* WCu intermetallic (P4/mmm): GGA-PBEsol electronic DOS in a window of about ±0.2 eV centered on the Fermi energy 0.798 states/eV per atom, average vF 4.823 10⁵ m/s
* iron nickel boride (FeNiB2) (Pmc21), shear strain of +1.5% between the [001] and [010] directions: GGA-PBEsol (remark: doubtful) electronic DOS in a window of about ±0.2 eV centered on the Fermi energy 0.228 states/eV per atom
* NiCu3 intermetallic (Pmmm): GGA-PBE (remark: doubtful) electronic DOS in a window of about ±0.2 eV centered on the Fermi energy 0.522 states/eV per atom
* Mn2S3 (R-3c): AM05 electronic DOS in a window of about ±0.2 eV centered on the Fermi energy 0.580 states/eV per atom, maximum site-projected spin moment 2.139 μ_B
* rhenium antimonide (ReSb4) (P-1), under biaxial strain of +1% in the (100) plane, other dimensions fixed: GGA-PBEsol electronic DOS in a window of about ±0.2 eV centered on the Fermi energy 0.387 states/eV per atom, E_strain 3.127 meV/atom, ⟨σ∥⟩ (tension positive) 1.811 GPa
* Ga2Ge2Te5 (P-3m1): vdW-DF-cx electronic DOS in a window of about ±0.2 eV centered on the Fermi energy 0.359 states/eV per atom
* NbCd intermetallic (Pmma), under biaxial strain of -0.5% in the (001) plane: optB88-vdW electronic DOS in a window of about ±0.2 eV centered on the Fermi energy 0.806 states/eV per atom, average vF 3.799 10⁵ m/s
* SiSn (Fm-3m): r²SCAN electronic DOS in a window of about ±0.2 eV centered on the Fermi energy 0.512 states/eV per atom, average vF 12.92 10⁵ m/s, total-energy difference E − E_R3m 212.0 meV/atom
* NaSrTa2O6 (Cmmm), +2% biaxial strain in the (001) plane: GGA-PBE electronic DOS in a window of about ±0.2 eV centered on the Fermi energy 0.171 states/eV per atom
* CuIn2GeO6 (P-6m2), under biaxial strain of -1.5% in the (11-20) plane: PBEsol+D3(BJ) electronic DOS in a window of about ±0.2 eV centered on the Fermi energy 0.196 states/eV per atom
* Ag5F3Cl2 (R-3m), at 3 GPa: LDA electronic DOS in a window of about ±0.2 eV centered on the Fermi energy 0.227 states/eV per atom
* BaVO2S (Pmm2), +2.25% axial strain in the [010] direction: r²SCAN electronic DOS in a window of about ±0.2 eV centered on the Fermi energy 0.293 states/eV per atom, spin polarization near the Fermi level 99.00 %, maximum site-projected spin moment 1.000 μ_B
* NiAl4 intermetallic (C2/m), pressure: 5 GPa: LDA electronic DOS in a window of about ±0.2 eV centered on the Fermi energy 0.355 states/eV per atom
* NiSi (Fm-3m): r²SCAN electronic DOS in a window of about ±0.2 eV centered on the Fermi energy 0.536 states/eV per atom, average vF 8.787 10⁵ m/s
* La2NiSi3 (P-6m2), on the lattice of Nd2NiSi3: GGA-PBEsol electronic DOS in a window of about ±0.2 eV centered on the Fermi energy 0.772 states/eV per atom
* WTa2 intermetallic (I4/mmm): r²SCAN electronic DOS in a window of about ±0.2 eV centered on the Fermi energy 0.899 states/eV per atom, average vF 5.447 10⁵ m/s